Computed values

LAK + Landauer transport gives S solute at the Σ13(431)[-111] symmetric tilt grain boundary of fcc Cu (taking the place of copper atoms, 1.02 solute atoms per square nanometre) (remark: the same calculation in r2SCAN missed its lab check on pure metals' clean boundaries; may not be converged) a specific resistance added to the clean boundary's of 0.138 fΩ m², a specific resistance of 0.285 fΩ m², a mean electron reflection probability of 24.7 % and a Landauer conductance per area of 0.8688 ×10¹⁵ S/m². PBEsol + Landauer transport gives interstitially dissolved carbon at the asymmetric 64° boundary between (8 -9 1 12) and (3 2 -5 -18) facing planes in hcp ruthenium (site no. 32 of 106 in order of increasing energy from a machine-learning potential, 0.8 solutes per nm²) (remark: the same calculation in r2SCAN missed its lab check on pure metals' clean boundaries) a specific resistance added to the clean boundary's of 0.022 fΩ m², a specific resistance of 0.713 fΩ m², a mean electron reflection probability (incident from the (8 -9 1 12) grain) of 54.1 %, a mean electron reflection probability (incident from the (3 2 -5 -18) grain) of 56.0 % and a Landauer conductance per area of 0.7719 ×10¹⁵ S/m². PBEsol + Landauer transport gives O at the Σ19 (116)[1-10] symmetric tilt grain boundary in bcc Mo (interstitial, 1.63 solute atoms per nm²) (remark: the same calculation in r2SCAN missed its lab check on pure metals' clean boundaries; may not be converged) a specific resistance added to the clean boundary's of 0.091 fΩ m², a specific resistance of 0.911 fΩ m², a mean electron reflection probability of 53.7 % and a Landauer conductance per area of 0.5888 ×10¹⁵ S/m².